Calculated properties

## c-indium oxide, Ga–vacancy defect pair (GaIn–VIn), In sites: CN = 6 to O, d_avg = 2.19 Å, and CN = 6 to O, d_avg = 2.19 Å, M = 1 μB (q = -2), 0 μB (q = -3), metastable at q = -3
HSE06 results
remark: one charge is never the lowest (negative U); such energies were too low in their lab check
E_abs for electron photoemission to the conduction band from q = -3 (vertical): 1.56 eV